{"formula": "tetragonal TbBi2O4Br", "sg": "P4/mmm, no. 123", "case": "substitutional Sn impurity at the Bi site", "xc": "r²SCAN with HSE06 band edges", "remark": "4f levels left out", "transition level above valence band (+1/0) [eV]": 1.18, "transition level below conduction band (+1/0) [eV]": 1.09, "transition level above valence band (0/-1) [eV]": 1.61, "transition level below conduction band (0/-1) [eV]": 0.67}
{"formula": "monoclinic BaTi2F10", "sg": "C2/c, no. 15", "case": "substitutional Ga impurity at the Ti site", "xc": "HSE", "remark": "further charges may be stable", "transition level above valence band (+1/-1) [eV]": 2.00, "transition level below conduction band (+1/-1) [eV]": 4.20}